Calculated properties

Task: estimate the r2SCAN on HSE06 geometries result for interstitial Re in diamond cubic Si [Fd-3m] (charge -1, spin 1, about Td symmetry, nucleus: Re with 10 Si at 2.46 to 2.71 Å, part of the defect and with the most spin) (remark: transition-metal guests' couplings missed their lab check; sensitive to the k-mesh; the orbital term is left out, and may be large).
Answer: axial ¹⁸⁷Re hyperfine coupling b (A∥ = a + 2b) 0.00 MHz